Simulation summary

potassium pentaselenide in #12 was studied in DFT (r2SCAN), where its cell volume per atom equals 29.2 Å³/atom.
Ge1 Nb1 O4 in #65 was studied in hybrid DFT (HSE06) (remark: doubtful: it includes the strain energy of another functional's geometry), where its heat of formation equals -2.20 eV/atom.
Ag1 Al3 Ti1 in #156 was studied in DFT (PBEsol), where its density of states N(E) averaged over approximately EF ± 0.2 eV equals 0.637 states/eV per atom.
ordered Ge0.25Si0.75 in #115 was studied in GFN1-xTB (tight binding), where its modulus of rigidity (Hill average) equals 43.07 GPa, its polycrystalline Young's modulus (Hill) equals 109.8 GPa, its C11 equals 144.8 GPa, its C12 equals 38.25 GPa, its C13 equals 59.98 GPa and its C33 equals 123.4 GPa.
C9H7As3 in P-1 (at 4 GPa) was studied in rVV10, where its cell volume per atom equals 10.9 Å³/atom.
Within hybrid DFT (HSE06), ordered Sb3Te0.5Se1.5 in #6 is found to have a density of states N(E) averaged over approximately EF ± 0.2 eV of 0.312 states/eV per atom.
Within DFT (r2SCAN), KSbF6 in R-3 is found to have a B0 of 23 GPa.
SnPb4CGe4 in I-4m2 was studied in hybrid DFT (HSE06) (remark: doubtful: it includes the strain energy of another functional's geometry), where its heat of formation equals 0.57 eV/atom.
Within PET-OMat-S (machine-learned potential), Bi1 In2 Ni6 Sb1 Sn4 in #1 is found to have a B0 of 93 GPa.
Within vdW-DF2, Rh2CoBi in I4/mmm is found to have an orbital magnetic moment of the most magnetic element of 0.133 Bohr magnetons.
Within DFT (r2SCAN), Bi1 Ca1 Co1 La2 in #74 ((001) plane strained biaxially by +1%) is found to have a cell volume per atom of 29.8 Å³/atom.
Within hybrid DFT (HSE06), D03 triiron aluminide (ε_[111] = -2.4%, uniaxial) (remark: doubtful: the cells may be in different spin or electronic states, so their differences needn't come from the stated change) is found to have a density of states N(E) averaged over approximately EF ± 0.2 eV of 0.384 states/eV per atom, a spin polarization ratio near the Fermi energy of -37.16 %, a max. atomic spin moment ms of 2.994 Bohr magnetons, an E_strained − E_unstrained of -5.736 meV per atom and a uniaxial stress σ (positive in tension) of -0.475 GPa. As measured, unstrained Fe3Al (D03, Fm-3m) has an ordered moment of 1.46 μB (for Fe, Fe1 site).
Hg1 In1 P1 Te1 in #160 was studied in PET-OMat-S (machine-learned potential), where its modulus of rigidity (Hill average) equals 17.17 GPa, its polycrystalline Young's modulus (Hill) equals 45.31 GPa, its C11 equals 67.97 GPa, its C12 equals 24.98 GPa, its C13 equals 26.92 GPa and its C33 equals 85.92 GPa.
Within LMBJ, F6 Ra1 V1 in #166 is found to have a max. atomic spin moment ms of 0.859 Bohr magnetons.
As1 S1 Sc4 Se1 Te1 in #74 (ordered, space group Imma, 50% unlike pairs) was studied in DFT (r2SCAN), where its cell volume per atom equals 20.9 Å³/atom.
Cd1 Mn1 S1 Se1 in #25 was studied in DFT-LDA, where its max. atomic spin moment ms equals 4.067 Bohr magnetons.
Al2 La1 Li3 in #191 (ε_[11-20] = +1%, uniaxial) was studied in sX-LDA (remark: doubtful: the cells may differ in a second way, such as a distortion that only some of them made, so their differences needn't come from the stated change), where its density of states N(E) averaged over approximately EF ± 0.2 eV equals 0.599 states/eV per atom.
Within r2SCAN+D3(BJ), S2 Se4 V3 in #156 (lattice fixed to that of Mo3S2Se4) (remark: doubtful) is found to have a spin polarization ratio near the Fermi energy of -3.12 %.
Fe7 Ni2 Rh1 in #156 was studied in DFT (PBEsol) (remark: doubtful), where its crystal density equals 9.555 g/cm3, its mean NN distance equals 2.410 Å, its lattice constant a equals 2.489 Å, its cell parameter along the c axis equals 19.79 Å and its mean distance d_avg of the 12 nearest atoms from the Fe site equals 2.457 Å.
antifluorite dimagnesium carbide (ε_[111] = +1%, uniaxial) was studied in SCAN+rVV10, where its E_strained − E_unstrained equals 0.634 meV per atom and its uniaxial stress σ (positive in tension) equals 1.526 GPa.
Ce3 La3 Mg1 Sn1 in #115 ((110) plane strained biaxially by +1%) was studied in DFT (PBEsol), where its lattice constant a equals 4.876 Å, its cell parameter along the c axis equals 9.682 Å, its crystal density equals 7.072 g/cm3, its mean NN distance equals 3.414 Å, its shortest Ce–neighbor distance in the first coordination shell equals 3.410 Å and its maximum distance from Ce to its first-shell neighbors equals 3.474 Å.
An ultrathin sheet of Mo2 S6 W1 was studied in WC, where its valence band maximum below the vacuum level equals 5.92 eV.
As1 Ni1 Ta2 in #11 ((100) plane strained biaxially by -1%) was studied in DFT (r2SCAN), where its density of states N(E) averaged over approximately EF ± 0.2 eV equals 0.461 states/eV per atom, its E_strained − E_unstrained equals 2.991 meV per atom and its average in-plane stress (σxx + σyy)/2 (tensile > 0) equals -3.147 GPa.
Within PBEsol+DMFT, Hf3 N1 Nb1 in #221 is found to have a maximum long-time d-shell magnetic moment in the paramagnetic phase of 0.106 Bohr magnetons, a max. instantaneous d moment of 1.761 Bohr magnetons and a quasiparticle mass renormalisation of 1.052.